DFT results

Calculations on aluminum and tantalum co-doped ZrO2, monoclinic P21/c polymorph, 6.25% and 6.25% of cation sites respectively (coherent with the (001) plane of the polar phase at -2% biaxial strain, in its own most stable orientation, one SQS supercell (Zr28Al2Ta2O64)) with HSE06 on r2SCAN+rVV10 geometries (remark: not checked against measurements) yield a theoretical band gap (counting any defect levels) of 5.07 eV.